Q: What does PET-OMat-S (machine-learned potential) give for HfNiPtZn (space group F-43m, #216) (-1% biaxial strain parallel to (111))?
A: The volume is 15 Å³ per atom.

Q: What does r2SCAN give for AuIn2O6Sc (space group P-1, #2)?
A: The static permittivity is 19.